Simulation summary

| Crystal | Space group | System | Theory | Remark | Result |
|---|---|---|---|---|---|
| an isolated pair of neutral Fe and Pb atoms | - | lowest electronic state found, head-on collision, by centre-of-mass energy | scalar-relativistic LDA | not checked against measurements; lacks spin-orbit coupling, which matters here | r_min at 1 eV 1.859 Å; r_min at 3 eV 1.783 Å; r_min at 10 eV 1.618 Å; r_min at 30 eV 1.405 Å; r_min at 100 eV 1.141 Å |
| a free-standing (100) film of 8 cation layers cut from tetragonal (P42/nmc) HfO2 | - | indexed on a 3.6 × 3.6 × 5.2 Å cell, with 3 HF taken up on each face per 37 Å² cell | r2SCAN on r2SCAN+rVV10 geometries | not checked against measurements; it may have no barrier to the lower form; only metastable | surface energy (mean of both faces, relative to the crystal and free HF at 0 K) -0.85 J/m²; formation energy relative to monoclinic P21/c bulk and gas-phase HF at 0 K -95.9 meV per cation |
| gas-phase reaction Ba(hfac)2 → Ba(hfac) + hfac | - | hfac: hexafluoroacetylacetonato | PBE0-D3(BJ) | - | interatomic distance from barium to the oxygen atom of the leaving ligand in the reactant 2.558 Å; total Wiberg-Mayer bond order to the leaving ligand 0.23; sum of Bader atomic charges over the leaving ligand in the reactant -0.87 e; electronic dissociation energy to unrelaxed fragments 556 kJ/mol |
| zinc-blende GaAs | F-43m | Nb on Ga's site, neutral, 2 unpaired electrons | HSE06 (partly with r2SCAN force constants) + T-matrix and Boltzmann transport | the same calculation in r2SCAN missed its lab check; leaves out scattering by the defect's spin or reorientation; from a small supercell, whose images affect the defect strongly | κ_ph (T = 300 K, n_def = 1 × 10¹⁷ cm⁻³) 46.2 W m-1 K-1; phonon thermal conductivity at 300 K and a defect density of 1 × 10¹⁸ cm⁻³ 45.9 W m-1 K-1; κ_L at 300 K with 1 × 10¹⁹ defects/cm³ 43.6 W m-1 K-1; k_ph (300 K, defect conc. 1e20 cm⁻³) 32.6 W m-1 K-1; lattice thermal conductivity (LTC) with 1 × 10^21 defects/cm^3 at T = 300 K 15.8 W m-1 K-1 |
| fluorinated wurtzite ZnO(10-10), with 11.9 F per nm² | - | surface Zn atom (bonded to 2 O and 2 F, and to Cl of the adsorbate; 2.7 Å below the adsorbate-free surface's top heavy atom) beside reacted MoO2Cl2 (split into ClMoO2 (on F, O and Zn) and Cl (on Zn)), at a coverage of 0.75/nm² | HSE06 ΔSCF on r2SCAN+rVV10 geometries | its lab check passed, but had no case like this; the surface is metastable, as it has a lower form; other products may be lower | XPS chemical shift of Zn 2p3/2 from the substrate component 0.78 eV |
| OH-terminated amorphous SiO2 (4.1 OH nm⁻²) | - | reaction O-H* + RuCp2 → O-Ru(C5H5)* + CpH (RuCp2 = bis(cyclopentadienyl)ruthenium) at a full inhibitor layer of (dimethylamino)trimethylsilane (bound by SiMe3(NMe2) + H* → SiC3H9* + C2H7N; 2.8 per nm²), in-plane cell area 1.45 nm², pressure of the gas 10 Pa | transition-state theory on optB88-vdW//r2SCAN+rVV10 | not checked against measurements; one patch of a glass that a learned potential made; the slab has a lower form; with estimated vibrations | log10 of the site-normalised net rate (s⁻¹) at 150 °C, parallel reactions not considered -37.7; log10 of the site-normalised net rate (s⁻¹) at 250 °C, parallel reactions not considered -30.7; log10 of the site-normalised net rate (s⁻¹) at 350 °C, parallel reactions not considered -25.9 |
| O⁺ fragment ion production via e⁻ + MoOF2 → MoF2 + O⁺ + 2e⁻ in the gas phase | - | - | PBE0-D3(BJ)//ωB97X-D3(BJ) | not checked against measurements | 0 K thermochemical limit for the reaction 20.38 eV |
| a free-standing (112) film of 3 cation layers cut from anatase (I41/amd) TiO2 | - | bare | PBEsol on r2SCAN+rVV10 geometries | not checked against measurements; these methods wrongly put other TiO2 phases below rutile | energy above the bulk P42/mnm rutile phase 448.8 meV per cation; excess energy of the underlying bulk polymorph over bulk rutile (P42/mnm) -63.4 meV per cation |
| gas-phase reaction Ni(CO)3(CNMe) → Ni(CO)2(CNMe) + CO | - | CNMe: methyl isocyanide | PBE0-D3(BJ) | - | interatomic distance from nickel to the carbon atom of the leaving ligand in the reactant 1.793 Å; total Wiberg-Mayer bond order to the leaving ligand 0.63; relaxed force constant of the cleaved bond, before cleavage 235 N/m; sum of Bader atomic charges over the leaving ligand in the reactant -0.17 e; electronic dissociation energy to unrelaxed fragments 170 kJ/mol |
| Mg substituting for Cu at the (101)[010] symmetric tilt grain boundary in θ-CuAl2 | - | 1.08 solute atoms per nm² | r2SCAN | a lower structure of the clean boundary exists | minimum Mg–Cu separation 2.55 Å; minimum Mg–Al separation 2.68 Å; dilation normal to the GB plane relative to the clean GB 0.10 Å |
| InMe3 adsorbed on 4H-SiC(0001), with one H on each top Si atom | - | intact molecule, surface coverage 1.02 nm^-2 | r2SCAN+rVV10 | - | smallest interatomic distance between non-bonded adsorbate In and surface H atoms 2.50 Å |
| the fourth intermediate in the aqueous cleavage of the Si-O bond of Si(NH2)2(OH)-OSiH3 (a cluster model of silicon oxynitride) by HF with H3O⁺ | - | 3 further explicit waters, etchant at 1 mol/L, its parts already together, associative path; at this point: adduct | B3LYP-D4/C-PCM | - | d(Si–O) for the bond to the leaving group 1.779 Å; Si-F bond length (entering group) 1.714 Å; angle between the newly formed bond and the leaving-group bond 89 degrees |
| surface reaction CCHC(O)CHC_ads → CCHCO_ads + CHC_ads over Rh(211) | - | - | rev-vdW-DF2 | not checked against measurements | ΔE_rxn (species adsorbed separately) -0.66 eV |
| amorphous Ga-Zn oxide (Ga:Zn = 1:5) | - | O atom (bonded to 1 Ga and 2 Zn at 1.83 to 1.98 Å) (the higher in coupling of 2 such), defect-free, quenched sample 2 | HSE06 on r2SCAN geometries | such values missed their lab check; a learned potential made the glass | nuclear quadrupole coupling constant C_Q of ¹⁷O 4.18 MHz |
| reaction Ru(dmbd)(CO)3* → Ru(dmbd)(CO)2* + CO* on Ru(10-11) | - | dmbd: 2,3-dimethylbutadiene | RPBE//rev-vdW-DF2 | it probably has a faster way to split; the top lies below the separated reactants or products | barrier height from the adsorbed reactant to the transition state -0.05 eV; apparent activation energy relative to the gas-phase reactant -1.53 eV |
| In on B's site in free-standing monolayer h-BN | - | - | r2SCAN+rVV10 | the conduction band edge is a weakly bound state; such values missed their lab check | charge-state transition level (-/0) under the CBM 2.76 eV |